Heusler MnNi2Sn in Fm-3m, no. 225 by r2SCAN → rms displacement along one axis at 0 K (Ni) 0.049 Å, rms displacement along one axis at 0 K (Mn) 0.043 Å, rms displacement along one axis at 0 K (Sn) 0.037 Å
CrLa2MgO6 in C2/m, no. 12 by r2SCAN+U → energy above hull 0.0 meV/atom, density 6.34 g/cm³
AgCo2F6 in P-1, no. 2 by HSE06 → electronic permittivity 5.51, refractive index 2.35, birefringence 1.514, reflectance below the gap 0.162, electronic polarisability 16.5 Å³ per formula unit
CuAu-ordered GaAs0.5P0.5 by r2SCAN with spin–orbit coupling → undoped conductivity over relaxation time (a, 900 K) 0.00090 ×10¹⁸ per Ω m s, undoped conductivity over relaxation time (c, 900 K) 0.00092 ×10¹⁸ per Ω m s
Ba2S5SnZn in Cmc2_1, no. 36, at 300 K by r2SCAN+rVV10 → lattice thermal conductivity within one 100 nm grain (a) 1.9 W/(m K), lattice thermal conductivity within one 100 nm grain (b) 0.61 W/(m K), lattice thermal conductivity within one 100 nm grain (c) 0.86 W/(m K)
Al3CrS6 in R3, no. 146, at 300 K by r2SCAN → lattice thermal conductivity within one 100 nm grain (a) 5.4 W/(m K), lattice thermal conductivity within one 100 nm grain (b) 5.4 W/(m K), lattice thermal conductivity within one 100 nm grain (c) 3.3 W/(m K)
MnNi3 in I4/mmm, no. 139 by PBEsol → resistivity at 300 K 10 μΩ cm [measured: MnNi3 (ordered fcc, Pm-3m): resistivity 30 μΩ cm (atomically ordered, before neutron irradiation)]
Al3Pd2Sm in P6/mmm, no. 191 by r2SCAN → highest mode slope 6.7 cm-1/GPa, highest mode Gruneisen parameter 1.84, least Gruneisen parameter of modes from 50 cm-1 -0.2, bulk modulus 120 GPa